First-principles data

With PBEsol ΔSCF on HSE06 geometries, we obtain for a Si atom (bonded to 1 F at 1.63 Å, 1 O at 1.65 Å, 1 Si at 2.35 Å and 1 Ge at 2.43 Å; bonded to the added F; 0.3 Å into the Si0.75Ge0.25 from the Si0.75Ge0.25/SiO2 interface at the channel's upper face) at an O vacancy with added 2 F (charge 0; 0.2 Å into the Si0.75Ge0.25 from the Si0.75Ge0.25/SiO2 interface at the channel's upper face) in a stack of HfO₂/SiO₂ on Si₀.₇₅Ge₀.₂₅(001) pseudomorphically strained to Si (remark: atoms' shifts narrowly missed their lab check; one small model of the interface; the alloy is an ordered stand-in; the frozen core made Si's shifts 12% too large in test molecules) a ΔBE(Si 2p) vs. the interior average of defect-free Si₀.₇₅Ge₀.₂₅ of 2.00 eV, a Si 2p binding energy shift due to initial-state effects, relative to the line averaged over the Si₀.₇₅Ge₀.₂₅ interior before the defect is introduced of 1.42 eV and a final-state contribution to the Si 2p binding-energy shift relative to the mean line inside defect-free Si₀.₇₅Ge₀.₂₅ of 0.58 eV.
With r2SCAN ΔSCF on HSE06 geometries, we obtain for a Si atom (bonded to 3 Si at 2.35 to 2.36 Å; 0.0 Å from the defect's centre; 0.7 Å into the Si from the interface) at a Si dangling bond (backed by three Si, a centre of the Pb family) (charge -1; 0.7 Å into the Si from the interface) in a stack of SiO2 on Si(111) (remark: atoms' shifts narrowly missed their lab check; one small model of the interface; the frozen core made Si's shifts 12% too large in test molecules) a ΔEB(Si 2p) referenced to the mean EB inside the Si without the defect of -1.54 eV.
With HSE06 ΔSCF, we obtain for a Si atom (bonded to 2 O at 1.64 to 1.67 Å, 1 C at 1.94 Å and 1 Si at 2.50 Å; 1.4 Å from the defect's centre; 1.3 Å into the amorphous SiO2 from the interface at the C face (000-1) of 4H-SiC) at an O vacancy (charge 0; 1.7 Å into the amorphous SiO2 from the interface at the C face (000-1) of 4H-SiC) in a stack of SiO2 on the polar faces of 4H-SiC (model 3) (remark: atoms' shifts narrowly missed their lab check; one small model of the interface; the frozen core made Si's shifts 12% too large in test molecules) a XPS binding-energy shift of Si 2p from the same atom's defect-free value of -0.69 eV.